Simulation summary

Ga3PTe3 [Cm], holes; HSE06 + SOC; peak thermoelectric power factor per relaxation time at 300 K for a thermopower magnitude of 100 μV/K or more: 7.1 ×10¹⁰ W/(m K² s)
monoclinic tungsten trioxide [#14], holes; r2SCAN + SOC; Seebeck coefficient (1e+18 cm⁻³ doping, 300 K): 734 μV/K; Seebeck coefficient (1e+19 cm⁻³ doping, 300 K): 536 μV/K; Seebeck coefficient (1e+20 cm⁻³ doping, 300 K): 338 μV/K; Seebeck coefficient (1e+21 cm⁻³ doping, 300 K): 150 μV/K
C<sub>6</sub>H<sub>12</sub>Li<sub>2</sub>O<sub>12</sub>S<sub>2</sub> [#2]; r2SCAN+rVV10; root mean square displacement (RMSD) of S along the crystallographic a axis at 298 K: 0.107 Å; square root of the b-axis mean-square displacement of S at 298 K: 0.103 Å; u<sub>rms</sub>,∥c(S, 298 K): 0.102 Å
Ag2AuAsS4 [I-4]; r2SCAN + SOC (remark: The undoped crystal's own electrons and holes change the coefficient by 10 μV/K or more up to 10¹⁸ per cm³ at 300 K, up to 10¹⁹ at 600 K and up to 10²⁰ at 900 K, and the second set's often at heavier doping and lower temperature too. Those values, of which some even have their sign reversed, hang on the gap, and on giving electrons and holes the same relaxation time. r2SCAN usually makes a gap too narrow. HSE06 gives these bands a gap of 0.83 eV); intrinsic carrier conc. (T = 300 K): 1e+17 cm^-3; intrinsic carrier conc. (T = 600 K): 2.8e+18 cm^-3; intrinsic carrier conc. (T = 900 K): 1.3e+19 cm^-3
Ca<sub>3</sub>Ga<sub>4</sub>O<sub>9</sub> [#35]; DFT-r2SCAN (remark: signs depend on the cell's orientation); electronic term of the EO tensor element r<sub>33</sub>: -0.22 pm/V; electronic term of the EO tensor element r<sub>51</sub>: 0.04 pm/V; electronic term of the EO tensor element r<sub>13</sub>: 0.04 pm/V; electronic term of the EO tensor element r<sub>23</sub>: 0.22 pm/V; electronic term of the EO tensor element r<sub>42</sub>: 0.22 pm/V
Y<sub>3</sub>MnGaS<sub>7</sub> [#173]; r2SCAN and HSE06; square of the largest thickness-shear coupling factor k: 4.1 %; largest effective transverse piezoelectric coefficient of a clamped film: 0.49 C m⁻²; energy-harvesting figure of merit FOM_max: 1.7 GPa
C-type lutetium pyrosilicate; DFT-r2SCAN (remark: without LO-TO splitting); maximum zone-center phonon frequency (no LO-TO splitting): 1107 cm-1
Ca<sub>3</sub>Al<sub>2</sub>As<sub>4</sub> [#15]; DFT-HSE06; electronic dielectric constant: 8.23; optical refractive index: 2.87; birefringence magnitude: 0.140; reflectance in the transparent region below the gap: 0.233; electronic part of the polarisability (α<sub>el</sub>): 36.7 Å³ per formula unit
Na3InCl6 [P-31c]; DFT-HSE06; electronic dielectric constant: 2.59; optical refractive index: 1.61; birefringence magnitude: 0.018; reflectance in the transparent region below the gap: 0.054; electronic part of the polarisability (α<sub>el</sub>): 20.6 Å³ per formula unit
γ-Fe<sub>2</sub>WO<sub>6</sub>, at 600 K; r2SCAN+U; cutoff frequency for 50% of the phonon heat transport in 100 nm grains: 75 cm-1; cutoff frequency for 90% of the phonon heat transport in 100 nm grains: 266 cm-1
orthorhombic silicon diphosphide [#62], at 300 K; r2SCAN+rVV10; κ-weighted median phonon group velocity for transport along the most conductive direction: 3.3 km/s; κ-weighted median phonon lifetime for transport along the most conductive direction: 38 ps
monoclinic dysprosium oxide, mobile electrons; r2SCAN + SOC; Seebeck coefficient (1e+18 cm⁻³ doping, 600 K): -606 μV/K; Seebeck coefficient (1e+19 cm⁻³ doping, 600 K): -408 μV/K; Seebeck coefficient (1e+20 cm⁻³ doping, 600 K): -221 μV/K; Seebeck coefficient (1e+21 cm⁻³ doping, 600 K): -88 μV/K